First-principles data

We ran r²SCAN+U on rhombohedral Li2SrMnCl6 (R3) and found that its ab-plane hole mass is 11 mₑ and its c-axis hole effective mass is 9.7 mₑ.

We ran r²SCAN on rhombohedral Sc4Pt2ZnGa (R-3m) and found that its elastic tensor component C11 is 191 GPa, its elastic tensor component C12 is 85.1 GPa, its elastic tensor component C13 is 75.9 GPa, its elastic tensor component C33 is 193 GPa, its elastic tensor component C44 is 43.6 GPa and its elastic tensor component C14 is -13.3 GPa.

We ran r²SCAN on LiLa2PtO6 (P21/c) and found that its absolute local spin moment on Pt including SOC is 0.22 μ_B and its total spin moment (SOC included) is 0.68 μB per formula unit.

When tetragonal Fe2NiPd (P4/mmm) is calculated with r²SCAN (remark: metallic, and in good metals electrons carry most of the heat), the bulk-to-shear modulus ratio is 2.44, the longitudinal elastic wave velocity (vl) is 5.55 km/s, the transverse speed of sound is 2.86 km/s, the average elastic wave velocity vm is 3.20 km/s, the Debye temperature is 411 K and the lower limit of lattice thermal conductivity is 1.2 W m-1 K-1.

We ran r²SCAN on monoclinic PbGaPuO5 (C2/c) and found that its me* (4° from [001]) is 20 mₑ.

When monoclinic Cs2Pu3Br8 (C2/m) is calculated with r²SCAN+rVV10, the absolute local spin moment on Pu including SOC is 5.17 μ_B and the total spin moment (SOC included) is 17.59 μB per formula unit.

We ran r²SCAN+rVV10 on rhombohedral ScMgBi2 (R3m) and found that its N_3d(EF) of Sc in states/(eV·Sc atom) is 0.56, its N_6s(EF) of Bi in states/(eV·Bi atom) is 0.032 and its N_6p(EF) of Bi in states/(eV·Bi atom) is 0.59.

We ran r²SCAN on rhombohedral SrPdGe2 (R-3m) and found that its ε2^inter(0.5 eV) is 18, its ε2^inter(0.75 eV) is 13, its ε2^inter(1 eV) is 17, its ε2^inter(1.25 eV) is 20, its ε2^inter(1.5 eV) is 17 and its ε2^inter(2 eV) is 14.

When orthorhombic LaYO3 (Imma) is calculated with r²SCAN, the effective electron mass in the b direction is 0.50 mₑ, the electron mass parallel to the a-axis is 1.9 mₑ and the effective electron mass in the c direction is 1.9 mₑ.

When the Mössbauer hyperfine parameters of 193Ir in orthorhombic Sr2IrCuGa4 (Amm2) is calculated with r²SCAN, the Ir Mössbauer isomer shift with respect to iridium metal is 0.50 mm/s.

When Y4GeSiC (Cmcm) is calculated with r²SCAN, the electronic density of states at the Fermi level N(EF) is 0.072 per eV per atom.

When monoclinic Ba2Ag2Te3 (C2/m) is calculated with HSE, the calculated band gap Eg is 1.92 eV.

When orthorhombic K2Te2O7 (Imma) is calculated with HSE, the calculated smallest direct gap is 2.45 eV, the calculated Eg^SOC is 2.28 eV and the calculated Eg^dir (with SOC) is 2.46 eV.

When tetragonal Mg3Ga (I4/mmm) is calculated with r²SCAN, the Ga-site Vzz is 2.47 ×10²¹ V/m², the Ga quadrupolar asymmetry parameter ηQ is 0.00, the modulus of the gallium nuclear quadrupole coupling e²Qq/h is 10.2 MHz and the highest ν_NQR(Ga) is 5.10 MHz.

We ran r²SCAN on Ca2Ni2Ag (Immm) and found that its spectral width of the hyperbolic regime is 0.00 eV and its mean imaginary part of the interband dielectric function from 800 to 2500 nm is 26.

We ran r²SCAN on tetragonal Mg5AuZn2 (I4/mcm) and found that its real permittivity ε′ at 633 nm is -29 and its ε2 at 633 nm is 13.

When rhombohedral SrMg2Ag4Zn (R-3m) is calculated with r²SCAN, the Ag 4d orbital occupancy per atom is 9.9, the occupied Ag 4d band center relative to the Fermi level is -5.23 eV, the Zn 3d orbital occupancy per atom is 10 and the occupied Zn 3d band center relative to the Fermi level is -7.68 eV.

We ran r²SCAN on BaNi2Rh (Pmmn) and found that its electronic density of states at the Fermi level N(EF) is 0.65 per eV per atom.

When hexagonal Mg2V3O8 (P63mc) is calculated with r²SCAN+U, the CBM effective mass is 4.20 mₑ.

When orthorhombic Sr2RhIrGa4 (Amm2) is calculated with r²SCAN, the product of resistivity and electron mean free path along the least favourable axis is 31.8 ×10⁻¹⁶ Ω m².

When tetragonal FeCoPd4 (P4/mmm) is calculated with r²SCAN, the N_3d(EF) of Fe in states/(eV·Fe atom) is 0.67, the N_3d(EF) of Co in states/(eV·Co atom) is 1.07 and the N_4d(EF) of Pd in states/(eV·Pd atom) is 0.31.

When trigonal Li3NdBi2 (P-3m1) is calculated with r²SCAN, the avg. Bader vol. (Li) is 4.0 Å^3, the avg. Bader vol. (Nd) is 23.3 Å^3 and the avg. Bader vol. (Bi) is 53.5 Å^3.

We ran r²SCAN on orthorhombic BaCu3Ga (Imma) and found that its small-sphere absorption in water over the 400–700 nm range is 26 μm²/μm³ and its small-sphere absorption in water over the 700–1350 nm range is 5.4 μm²/μm³.

When tetragonal Ti3Ru4Zn (P4/mmm) is calculated with r²SCAN, the product of resistivity and electron mean free path along the least favourable axis is 12.2 ×10⁻¹⁶ Ω m².

When MgCoZn12 (C2/m) is calculated with r²SCAN, the ε2^inter(3 eV) is 21 and the ε2^inter(5 eV) is 3.5.

When trigonal RbK3(SO4)2 (P-3m1) is calculated with r²SCAN, the shortest S–O bond length is 1.47 angstrom, the shortest K–O bond length is 2.52 angstrom and the shortest Rb–O bond length is 2.77 angstrom.

When orthorhombic Ti6VRh5 (Cmmm) is calculated with r²SCAN, the CIELAB lightness is 81, the a* is 1, the b* coordinate in CIELAB colour space is 12 and the CIELAB chroma is 12.

We ran r²SCAN on garnet-type Ca3Rh2Ge3O12 and found that its bulk modulus K is 146 GPa.

We ran r²SCAN on La4Au3O4Cl (Amm2) and found that its La 5d orbital occupancy per atom is 1.3, its centroid of the occupied La 5d PDOS (E_VBM = 0) is -3.44 eV, its La 4f orbital occupancy per atom is 0.2, its centroid of the occupied La 4f PDOS (E_VBM = 0) is -2.70 eV, its Au 5d orbital occupancy per atom is 9.7 and its centroid of the occupied Au 5d PDOS (E_VBM = 0) is -3.04 eV.

We ran r²SCAN+U on triclinic Ni2Mn3Sb(PO4)6 (P1) and found that its Sb 5p orbital occupancy per atom is 1.1, its centroid of the occupied Sb 5p PDOS (E_VBM = 0) is -8.17 eV, its P 3p orbital occupancy per atom is 1.0, its centroid of the occupied P 3p PDOS (E_VBM = 0) is -6.19 eV, its O 2p orbital occupancy per atom is 5.0 and its centroid of the occupied O 2p PDOS (E_VBM = 0) is -4.04 eV.

We ran r²SCAN on K3Ca2IrO6 (C2/m) and found that its shortest Ir–O bond length is 1.96 angstrom, its shortest Ca–O bond length is 2.33 angstrom and its shortest K–O bond length is 2.63 angstrom.

When triclinic MnFeTi2O6 (P1) is calculated with r²SCAN+U, the magnetic moment per atom is 0.00 μB per atom.